Simulation summary

GeSiO4 [P-421m]; PET-OMAD-S (machine-learned potential); mean atomic volume: 8.6 Å3/atom
triclinic C10H5ClF2P2OS [P-1, No. 2]; r²SCAN+D3(BJ); formation energy from the elements: -0.21 eV/atom
trigonal TiNbNi2Zn2 [P-3m1, No. 164]; r2SCAN meta-GGA; DOS near E_F (about ±0.2 eV): 0.455 states/eV per atom
rhombohedral GeBi2Te4 [R-3m, No. 166], -1% equibiaxial strain in (10-10); DFT-LDA; m_h* (harmonic average over directions): 0.125 m₀